compound	theory	remark	result
reaction MoH(Cp)* → MoH* + (Cp)* on Mo(110)	RPBE//rev-vdW-DF2	-	activation barrier from the adsorbed reactant 0.34 eV
splitting of chemisorbed HCHO into adsorbed HCO and a hydrogen adatom on Si-terminated TaSi₂(10-12)	r²SCAN+rVV10//rev-vdW-DF2	the same calculation in rev-vdW-DF2 missed its lab check; the surface itself rearranges	activation barrier from the adsorbed reactant 1.19 eV; energy of the transition state relative to the gas-phase reactant -1.00 eV